Calculations on Ag2SnGeBr6 [R3] (-3% [0001] uniaxial strain) with HSE06 yield a calculated smallest direct gap of 3.716 eV, a strain energy of 0.908 meV atom⁻¹ and a longitudinal stress in uniaxial tension (+) or compression (−) of -0.288 GPa.
With WC, we obtain for ZnGaAsS [R3m] (+0.75% biaxial strain parallel to (0001)) a calculated smallest direct gap of 0.824 eV.